Within ωB97M-V//r²SCAN+rVV10, the etch step (*O)2SiF2 + HF(g) + NH3(g) → (*O)SiF3 + *OH + NH3(g) (HF breaking the Si-O back bond, with NH3 as the proton's relay; once the site has reacted with 1 HF) on α-cristobalite SiO2(101) with 4.9 single silanols per nm² (1.63 nm² cell) (remark: not checked against measurements; a proton is already shared or passed in the adsorbed state) is found to have a co-adsorption energy of both molecules before reaction (negative if bound) of -1.46 eV. Within RPBE on r²SCAN geometries, a vanadium-on-Si substitution in Mo₃Si in Pm-3n (rich limits from the elemental reference phases or the onset of spontaneous vacancy formation, neglecting secondary compound phases) (remark: not checked against measurements) is found to have a solution energy (Mo-rich, V from bulk V) of 0.17 eV and a solution energy (Si-rich, V from bulk V) of 1.39 eV. the product complex of the gas-phase oxygen transfer Rh(acac)(cod) + N2O → RhO(acac)(cod) + N2 (singlet; acac: acetylacetonate, cod: 1,5-cyclooctadiene) was studied in ωB97M-V//ωB97X-D3(BJ) (remark: not checked against measurements; spin-contaminated), where its enthalpy at 298 K relative to the separated reactants equals 32.9 kJ/mol. Within r²SCAN+rVV10, the reaction In* + 3 F* + 2 iPrOH(g) → In vacancy + InF(OiPr)2(g) + 2 HF(g) at a top In atom (originally bonded to 3 O and 3 F) on fluorinated (111)-oriented slab of bixbyite In₂O₃ with 3.4 × 10¹⁴ fluorine atoms per cm² (surface unit cell of 1.78 nm²) (remark: this method missed its lab check on which materials etch) is found to have an overall reaction energy per atom removed of 7.06 eV. an adsorbed Fe monomer on the clean (0001) surface of beta-Si₃N₄ was studied in r²SCAN+rVV10 (remark: the surface is metastable, as it has a lower form), where its distance to the nearest N atom (at the easiest hop's saddle) equals 2.02 Å, its height above the clean surface's outermost atom (at the easiest hop's saddle) equals 0.42 Å, its Bader charge (at the easiest hop's saddle) equals 1.14 e and its magnitude of its Hirshfeld spin moment (at the easiest hop's saddle) equals 3.37 μB. A Zn atom (bonded to 4 O; 3.58 Å from the defect) at an O vacancy (charge 0; the missing O was bonded to 3 Ga; nearest metals Ga at 1.5 Å, Ga at 1.9 Å, Ga at 2.1 Å, Zn at 3.2 Å and Zn at 3.6 Å) in a-Ga-Zn-O (cation ratio Ga:Zn = 1:1) was studied in LAK on r²SCAN geometries (remark: such values missed their lab check; a learned potential made the glass; includes a lasting rearrangement of the glass), where its quadrupole coupling C_Q of ⁶⁷Zn equals 22.8 MHz. O_i in a-In-Ga-Zn-O (In:Ga:Zn = 4:2:3) was studied in HSE06 (remark: a learned potential made the glass; not checked against measurements; it may sooner change its charge at most sites; a lower hop is often missed), where its standard deviation over sites of the lowest single-hop barrier (charge 0, the O-O bond passes to another pair of O) equals 0.23 eV. Within BEEF-vdW on rescaled rev-vdW-DF2 geometries, substitutional Rh at the Si site 1.6 Å below the Ni/Si-terminated NiSi(010) surface (axis convention b < a < c) (remark: the same calculation in rev-vdW-DF2 missed its lab check on pure metals; a host atom moved far off its site) is found to have a substitution energy (Rh taken from solid Rh, Si returned to solid Si) of 0.39 eV and a segregation energy (from the like site 5.0 Å deep, negative if this site is favored) of -1.33 eV. Within TASK, near-interface Si_Ga in an a-Al₂O₃/a-InGaZnO₄ stack (distance to interface 2 = 0.3 Å, in a-InGaZnO₄, O coordination number 5) (remark: one site in one model; shallow levels aren't counted) is found to have a stable charge with the Fermi level at the VBM of amorphous InGaZnO4 of 3 e and a stable charge with the Fermi level at the CBM of amorphous InGaZnO4 of 1 e. Ba on Hf's site next to S on O's site in monoclinic HfO2 in P21/c (charge +2, on the O site with 3 Hf at 2.04 to 2.14 Å, atom: Ba with 9 O at 2.34 to 3.15 Å and 1 S at 3.14 Å, part of the defect) was studied in r²SCAN ΔSCF (remark: such values missed their lab check, which had only other elements), where its core-level Ba 3d binding-energy shift (relative to Ba on Hf's site at charge -2) equals 2.67 eV, its initial-state part of the Ba 3d shift (relative to Ba on Hf's site at charge -2) equals 2.73 eV and its final-state (screening) part of the Ba 3d shift (relative to Ba on Hf's site at charge -2) equals -0.06 eV. Within HSE06 at r²SCAN's lattice, a native O interstitial complexed with a native O interstitial (Oᵢ–Oᵢ) in hexagonal La₂O₃ (charge -2, at a 6-fold site of O, C1 symmetry, local vibrational mode: the highest of 6, mainly a stretch of O-O) (remark: its lab check passed, but had no case like this) is found to have a harmonic wavenumber (70-site cell, one k-point) of 1013 cm-1. Within rev-vdW-DF2, the band of the wag of SiH2 bonded to two O (mixed with the antisymmetric Si-O stretch of O bonded to Ga and Si; one mode per cell) at the reacting site after the step O-H* + O-SiH2(NHtBu)* → (O)2SiH2* + tBuNH2 (earlier: SiH2(NHtBu)2 binds at O-H and loses NHtBu as tBuNH2) on a-InGaZnO₄ surface at a coverage of 6.9 OH/nm² (1.2 nm² supercell) (remark: not checked against measurements; one small patch, and a learned potential made the glass; the product may have lower forms) is found to have an infrared intensity (per cell, field normal to the surface) of 0.1 km/mol. Within ωB97M-V/SMD//B3LYP-D4, In-N bond breaking by HF(aq) in InN modeled as an In(NH₂)₂(NH₃)-NHIn(NH₂)₂(NH₃) cluster (3 additional explicit waters, etchant concentration 1 mol/L, via initial coordination of the entering group to the metal) (remark: this method missed its lab check; the change with temperature is unreliable; the metal has fewer neighbors than in many solids, so may react far more easily than its film; the metal may hold too few waters; ωB97M-V's barriers on metals are below measured ones; forms with a further bridge, which can be much lower, were left out) is found to have a Gibbs energy barrier at 80 °C (largest rise from the reactants or any minimum reached first) of 53.7 kJ/mol and a log10 of the Eyring rate per bond in s⁻¹ (80 °C, 1 mol/L of etchant) of 4.9. Within detailed balance with unit sticking on optB88-vdW//rev-vdW-DF2, Al(N,N'-dimethylacetamidinate)(CH₃)₂ on Al-terminated RuAl(100) (Me-amd: N,N'-dimethylacetamidinate) (remark: the same calculation in rev-vdW-DF2 missed its lab check on binding energies) is found to have a log10 of the desorption rate constant in s⁻¹ (200 °C) of 2.2. Within LDA, wurtzite AlN alloyed with Y at 33.3% of the cation sites (ε = -2% (biaxial), (0001) film, Al₃₂Y₁₆N₄₈ SQS supercell, collective wurtzite-to-wurtzite inversion via the layered-hexagonal geometry) is found to have a spontaneous polarization (half the charge switched along c) of 118.3 μC/cm². An O atom (bonded to 3 In and 1 Ga at 2.06 to 2.32 Å) in amorphous In-Ga-Zn oxide (In:Ga:Zn = 3:1:1) (defect-free, quenched sample 5) was studied in r²SCAN with semicore states (remark: such values missed their lab check; a learned potential made the glass), where its quadrupole coupling C_Q of ¹⁷O equals -1.37 MHz. The band of the antisymmetric Mo-Cl stretch of Cl bonded to Mo and W (one mode per cell) at the reacting site before the step MoCl4* → MoCl3* + Cl* (earlier: MoCl5 dissociates at its bond to Cl) on clean (110) surface of tungsten (1.1 nm² supercell) was studied in rev-vdW-DF2 (remark: not checked against measurements), where its infrared intensity (per cell, field normal to the surface) equals 0.0 km/mol. an N dangling bond (backed by three Ga) near the interface of Si3N4 on GaN(1-100) (1.1 Å into the GaN from interface 2) was studied in r2SCAN (remark: one site in one model; shallow levels aren't counted), where its stable charge with the Fermi level at the VBM of GaN equals 0.00 e and its stable charge with the Fermi level at the CBM of GaN equals -1 e. the reactant complex of the gas-phase abstraction Ni(dmap)2 + CH3 → Ni(CH3N(CH2)CH2CH(CH3)O)(dmap) + CH4 (doublet; dmap: 1-dimethylamino-2-propoxide) was studied in PBE0-D3(BJ)//ωB97X-D3(BJ) (remark: not checked against measurements), where its enthalpy at 298 K relative to the separated reactants equals -10.7 kJ/mol. Within RPBE//r²SCAN+rVV10, the ligand transfer F* + HCl → Cl* + HF, which hands Cl to a top Hf atom (originally bonded to 6 F) on amorphous HfOF2 (1.39 nm² cell) (remark: r2SCAN+rVV10 missed its lab check on barriers; one site of one small amorphous model; the barrier may be largely the molecule's release from another site) is found to have an activation barrier (from the adsorbed state) of 0.57 eV, a transition-state energy (relative to the separated reactants) of 0.51 eV, a reverse barrier (from the adsorbed products) of 0.11 eV and an overall barrier (largest rise from any state to a later one, desorption included) of 0.57 eV. Within ωB97M-V/SMD//B3LYP-D4 with no outer waters, the aqueous conversion of [TaO(HPO4)(OH)3(H2O)]²⁻ (distorted octahedral, singlet, ligand bound by 1 phosphoryl O, protonated at phosphoryl O) to [TaO(HPO4)(OH)3]²⁻ (octahedral, singlet, ligand bound by 2 phosphoryl O, protonated at phosphoryl O) (balanced by liquid water; ligand, in any protonation state: phosphate) (remark: not checked against measurements) is found to have a standard Gibbs energy change at 25 °C of 5.3 kJ/mol. Within HSE06 on r²SCAN geometries, an ordered substitutional alloy with B occupying 1/8 of the Al sites in AlN in P6₃mc (wurtzite, charge-neutral Al₇BN₈ supercell, space group P3m1, uniaxial tension along [0001], other stress components relaxed) (remark: the structure may change to another form before the highest stress; on a coarse k-mesh that may miss the band edges) is found to have a band gap (from the highest filled to the lowest empty level, so zero if the guest adds carriers, at r2SCAN's highest stress) of 3.17 eV. The band of the antisymmetric C-H stretch of CH3 bonded to N (2 modes per cell) at the reacting site before the step NMe2* + H* → HNMe2 (earlier: HNMe2 dissociates at a bond to H) on clean (110) surface of molybdenum (1.1 nm² supercell) was studied in r²SCAN+rVV10 (remark: such values missed their lab check in r2SCAN+rVV10), where its harmonic wavenumber (intensity-weighted mean) equals 3028 cm-1, its anharmonic wavenumber (Morse estimate) equals 2876 cm-1 and its harmonic wavenumber with D in place of H equals 2246 cm-1. Within DD-RSH-CAM, a Rh-on-Al substitution (RhAl) in rhombohedral perovskite LaAlO₃ is found to have a zero phonon line (electron capture at charge +1) of 4.49 eV, a relaxation energy (electron capture at charge +1) of 0.95 eV, a mean phonon energy (electron capture at charge +1) of 85 meV, a lower bound on the Huang Rhys factor (electron capture at charge +1) of 11.2, a classical barrier to nonradiative capture (electron capture at charge +1) of 3.28 eV and an emission peak if radiative (electron capture at charge +1) of 3.53 eV.